Task: estimate the HISS result for Nb3W5 in Cmmm.
Answer: DOS within ~0.2 eV of EF 0.443 states/eV per atom